First-principles data

Crystal; Method; ΔH_rxn at 298 K [kJ mol⁻¹]
insertion ZnCl₂(g) + SiF₂(g) → Zn(SiClF₂)Cl(g); PW6B95-D3(BJ)//ωB97X-D3(BJ); -138.0